PBEsol predicts that a neutral gold-site vacancy (VAu) (site 5 of 5) in Al₃Au₇La₂ (P2/m) (24-atom cell) has a DOS within ~0.4 eV of E_F of 0.493 states/eV per atom.

HSE06 gives molybdenum on the niobium site (MoNb) (site 1 of 5) in Nb₁₀Ti (C2/m) (1 in 30) a DOS within ~0.4 eV of E_F of 1.160 states/eV per atom.

HISS predicts that a neutral germanium-on-phosphorus antisite defect (GeP) in tetragonal germanium phosphide (I4mm) (32-atom cell) has a DOS within ~0.4 eV of E_F of 0.202 states/eV per atom.

SCAN+rVV10 gives aluminum on the silicon site (AlSi) (next to 1 Ir, 7 Nb and 1 Si) in IrNb₂Si₂ (C2/m) (1 in 12) a DOS within ~0.4 eV of E_F of 0.449 states/eV per atom.